Calculated properties

1. TiCaRbBr6 (C2/c): r2SCAN+U+rVV10 Curie temperature (Tc) 0.53 K, magnetic transition temperature (MFA) 1.0 K, Curie-Weiss temperature θ_CW 1.0 K, magnon bandwidth W 1.4 meV